DFT results

At the DFT-r2SCAN level, Ca2ZnAl6 (space group C2/m) shows an absorption of a small sphere in water (400 to 700 nm) of 9.7 μm²/μm³ and an absorption of a small sphere in water (700 to 1350 nm) of 3.5 μm²/μm³.
According to DFT-r2SCAN, hexagonal AuGaO2 (space group P63/mmc) has a bulk modulus of 179 GPa.
According to DFT-r2SCAN, Hf3Ga (space group Cmcm) has a states at the Fermi level of 0.96 per eV per atom.
According to DFT-r2SCAN, K2MgZn3F12 (space group R-3m) has a net moment of 0.11 μB/atom.
According to DFT-r2SCAN, tetragonal Y2NiPt3Al4 (space group P-4m2) (remark: elastically unstable) has a density of 8.66 g/cm³.
At the DFT-r2SCAN level, SrRhPdSn2 (space group I-4m2) shows an electrons per atom (filled shells, Sn 5p) of 2.9 and a band centre from the Fermi level (filled shells, Sn 5p) of -2.90 eV.
According to DFT-HSE06, orthorhombic Tl2CdFeF6 (space group Immm) has a calculated least direct gap of 2.31 eV and a calculated band gap with spin-orbit coupling of 2.16 eV.
According to DFT-r2SCAN, NaAc2NbO6 (space group P21/c) has a volume of 14.6 Å³/atom.
According to DFT-r2SCAN, orthorhombic HfGa2Al8 (space group Immm) has an electrons per atom (filled shells, Al 3p) of 2.0 and a band centre from the Fermi level (filled shells, Al 3p) of -4.04 eV.
According to r2SCAN+U, Rb3Ag2FeF9 (space group P-3m1) has a mean Bader basin volume (Rb) of 24.7 Å³, a mean Bader basin volume (Ag) of 16.1 Å³, a mean Bader basin volume (Fe) of 7.2 Å³ and a mean Bader basin volume (F) of 14.6 Å³.
According to DFT-r2SCAN, orthorhombic V3WMo8 (space group Immm) has a mean interband ε2 from 800 to 2500 nm of 35.
At the DFT-r2SCAN level, Sc4Cu2AgGa (space group R-3m) shows a reflectance (450 nm) of 41 %, a reflectance (550 nm) of 39 %, a reflectance (633 nm) of 44 % and a reflectance (650 nm) of 44 %.